Calculated properties

We ran r2SCAN ΔSCF on r2SCAN+rVV10 geometries on a surface Mo atom (bonded to H, O and 10 Mo; 1.1 Å below the adsorbate-free surface's top heavy atom) beside the adsorbed product of the step N2H4 → NHNH2* + H* (N2H4 dissociates at a bond to H) on p(2×1)-O/Mo(110) (0.5 ML, threefold hollow) (adsorbed at a surface density of 0.89 × 10¹⁴ per cm²) (remark: the product may have lower forms) and found that its Mo 3d5/2 binding energy (referenced to the Fermi level, calibrated to one measured line) is 228.10 eV, its Mo 3d5/2 CLS relative to the substrate component is 0.21 eV, its Mo 3d5/2 core-level shift excluding final-state screening, relative to the same line of the substrate is 0.27 eV and its final-state (screening) contribution to the Mo 3d5/2 binding energy shift from the substrate line is -0.06 eV.

We ran r2SCAN-D4//ωB97X-D3(BJ) on the gas-phase dissociative ionization e⁻ + CrO2Cl → CrOCl + O⁺ + 2 e⁻ (remark: not checked against measurements; the double hybrid and the other functionals disagree) and found that its thermodynamic energy threshold E_thr at 0 K is 18.81 eV.